Computed values

We ran r²SCAN on CsGaHP3O10 in C2 and found that its density is 3.30 g/cm³. In the lab, CsGaHP3O10 (orthorhombic) shows a density of 3.302 g/cm³ (calculated from X-ray cell). We ran r²SCAN on La4MgIn in C2/m and found that its density is 5.85 g/cm³.